First-principles data

With B3LYP-D4/C-PCM with no outer waters, we obtain for Ru(C2O4)2(OH)(H2O)²⁻ (aq) (octahedral, doublet, ligand bound by 4 carboxyl O; ligand, in any protonation state: oxalate) a shortest Ru–O(carboxyl) bond length of 2.039 Å, a d_max(Ru–O_carboxyl) of 2.087 Å, a bond distance between ruthenium and the hydroxyl oxygen of 1.950 Å and a d(Ru–OH2) of 2.148 Å.